Computed values

According to LAK, tetragonal Hf4NbVGe4 (No. 83) (remark: doubtful: it includes the strain energy of another functional's geometry) has an energy of mixing from Hf2NbGe2 and Hf2VGe2 in the P4/mbm structure of 4.869 meV/atom.